Ru(acac)3* → Ru(acac)2* + acac* on B-precovered Ru(10-15) (10.6 B/nm²) (1.69 nm² cell, acac: acetylacetonate) was studied in harmonic transition-state theory on r2SCAN+rVV10//rev-vdW-DF2 (remark: the same calculation in rev-vdW-DF2 missed its lab check on clean surfaces' barriers; the surface itself rearranges; the program warned about an electronic state; the search may have missed a lower arrangement of the layer; DFT didn't follow the whole path; may be too fast, as any rise to the separated fragments isn't counted), where its log₁₀ of the forward rate constant kf (s⁻¹) at 200 °C equals 6.4, its log₁₀ of the forward rate constant kf (s⁻¹) at 300 °C equals 7.7 and its log₁₀ of the forward rate constant kf (s⁻¹) at 400 °C equals 8.7.
Al on Ga's site next to Fe on Ga's site in β-Ga2O3 (space group C2/m) (charge 0, spin 5/2, on the Ga site with 6 O at a mean 2.00 Å and the Ga site with 6 O at a mean 2.00 Å, about C1 symmetry, nucleus: Al with 6 O at 1.89 to 2.00 Å, part of the defect, 3.03 Å from the atom with the most spin) was studied in HSE (remark: the isotropic part lacks core polarization), where its smallest-magnitude principal value of the ²⁷Al hyperfine tensor equals 0.25 MHz, its aluminum-27 A-tensor principal value ranked second by magnitude equals 0.48 MHz and its largest-magnitude principal value of the ²⁷Al hyperfine tensor equals 2.56 MHz.
Within harmonic transition-state theory on optB88-vdW//rev-vdW-DF2, O2* splitting into 2 O* on Ir(111) precovered with 1.9 hfac per nm² (1.61 nm² cell, hfac: hexafluoroacetylacetonate) (remark: the same calculation in rev-vdW-DF2 missed its lab check on clean surfaces' barriers; any barrier to entering the layer is left out) is found to have a log10 of the reactive sticking probability at 300 °C, assuming no blocking by the layer of 0.0.
Within PBEsol on HSE06 geometries, S on a lattice site (S_Si) in Si-I (charge +1, spin 1/2, about Td symmetry, nucleus: Si with 4 Si at 2.36 to 2.37 Å, 5.87 Å from the atom with the most spin, mean of 12 alike) is found to have a Voronoi atomic spin population ρ of 0.006 electrons.
an Zn atom occupying an Ru site in amorphous Ru46W28N26 (mean across local environments, one per site) was studied in PBEsol on r2SCAN geometries (remark: not checked against measurements; a learned potential made the glass; only 1 site gave a value; sites were chosen for an easy hop of the host's atom), where its vacancy exchange barrier with a neighboring Ru vacancy equals 0.22 eV and its vacancy-mechanism activation energy referenced to Ru self-diffusion, ΔEm − Eb with Eb positive for attraction equals -0.66 eV.
An N atom (in C12H33HfN4; bonded to 2 C and Hf; one of 3 alike) of reacted Hf(NEtMe)4 (turned into C12H33HfN4 (with H from the slab, on O)) on OH- and NH-covered beta-phase Si3N4(0001) (6.0 and 6.0 per nm², respectively) (adsorbed at a surface density of 0.67 × 10¹⁴ per cm²) was studied in PBEsol ΔSCF on r2SCAN+rVV10 geometries (remark: not checked against measurements; the surface is metastable, as it has a lower form; other products may be lower), where its change in N 1s binding energy from its value for N bonded to 2 C and one Hf in tetrakis(ethylmethylamido)hafnium(IV) vapour equals 0.36 eV.
A Mn dopant on a Si site (Mn_Si) in 3C-CSi (3C polytype, charge -2, spin 5/2, about Td symmetry, nucleus: Mn with 4 C at 2.06 Å, part of the defect and with the most spin) was studied in DD-PBE0 on HSE06 geometries, where its Voronoi atomic spin population ρ equals 4.110 electrons.
F on O's site next to N on O's site in MgO (space group Fm-3m) (charge +1, spin 1/2, about C2 symmetry, nucleus: Mg with 4 O at 2.02 to 2.10 Å, 1 N at 2.10 Å and 1 F at 2.25 Å, 2.1 Å from the atom with the most spin, mean of 2 alike) was studied in HSE (remark: the isotropic part lacks core polarization), where its isotropic part of the ²⁵Mg hyperfine tensor equals 3.01 MHz and its ²⁵Mg axial hyperfine parameter b (A∥ = a + 2b) equals -0.38 MHz.
atomic sulfur occupying a subsurface interstice of aluminum/ruthenium-terminated RuAl(110) (1.3 S atoms/nm², lowest-energy site 2.15–4.3 Å below the surface) was studied in RPBE on rescaled rev-vdW-DF2 geometries (remark: the same calculation in rev-vdW-DF2 missed its lab check on pure metals; metastable, as a structure with a displaced host atom lies lower), where its absorption energy (S referenced to gas-phase H2S − H2, negative = exothermic) equals 2.67 eV and its energy relative to the adsorbed state S* equals 4.42 eV.
Within r²SCAN, one added atom of aluminum in cubic HfN (space group Fm-3m, cubic) (kick-out configuration on an N site) is found to have a net Bader charge of aluminum of 0.02 e, a local magnetic moment on Al of 0 μB, a relaxation volume of 24.0 Å3 and a shortest Al-N interatomic distance of 1.76 Å.
Within HSE06 ΔSCF on r2SCAN geometries, the Y–Sc complex (Y_Al–Sc_Al) in wurtzite AlN (space group P63mc, hexagonal) (charge 0, atom: Sc with 5 N at 2.03 to 2.82 Å, part of the defect) (remark: such values missed their lab check, which had only other elements) is found to have a Sc 2p core-level binding energy shift relative to substitutional Sc on the Al site in charge state 0 of -0.15 eV.
Within HSE06 on r2SCAN geometries, an O atom (bonded to 4 In; 2.85 Å from the defect) at an O vacancy holding one H (charge +1; as H on metal; the missing O was bonded to 2 In and 1 Zn; nearest metals Zn at 1.9 Å, In at 2.2 Å, In at 2.6 Å, Zn at 2.7 Å and In at 3.3 Å) in a-InZnO (In:Zn = 5:1) (remark: such values missed their lab check; a learned potential made the glass; includes a lasting rearrangement of the glass) is found to have a ¹⁷O NMR quadrupolar coupling parameter C_Q of 4.28 MHz.
Within HSE, the P–La complex (P_Si–La_Hf) in hafnon (HfO4Si) (charge -1, spin 1/2, about C1 symmetry, nucleus: O with 1 P at 1.67 Å and 2 Hf at 2.07 to 2.21 Å, 1.67 Å from the atom with the most spin) (remark: this charge is never the stable one) is found to have a p-projected spin magnetization within the atom's PAW sphere of 0.120 electrons.
A Pd dopant on a Mo site (Pd_Mo) in 3R-MoS2 (space group R3m, rhombohedral) was studied in r2SCAN+rVV10 (remark: the spin is unsure; a lower state may be missing), where its number of unpaired electrons in the -1 charge state equals 1 and its μ_Pd in the PAW sphere at defect charge state q = -1 equals 0.05 μB.
Within transition-state theory with Eckart tunneling on ωB97M-V//ωB97X-D3(BJ), the gas-phase protolysis Mo(N(CH3)2)4 + CH3CH(CH3)OH → Mo(CH3CH(CH3)O)(N(CH3)2)3 + HN(CH3)2 (remark: this method missed its lab check on rates) is found to have a log₁₀ of the second-order rate constant (cm³ molecule⁻¹ s⁻¹) in the infinite-pressure limit at 100 °C of -17.5, a log₁₀ of the second-order rate constant (cm³ molecule⁻¹ s⁻¹) in the infinite-pressure limit at 200 °C of -17.1, a log₁₀ of the second-order rate constant (cm³ molecule⁻¹ s⁻¹) in the infinite-pressure limit at 300 °C of -16.9 and a log₁₀ of the second-order rate constant (cm³ molecule⁻¹ s⁻¹) in the infinite-pressure limit at 400 °C of -16.7.
the gas-phase dissociative electron attachment e⁻ + La(SiMe3)Cl2 → La(SiMe3)Cl⁻ + Cl was studied in B2GP-PLYP-D3(BJ)//ωB97X-D3(BJ) (remark: not checked against measurements), where its thermochemical threshold at 0 K equals 4.31 eV.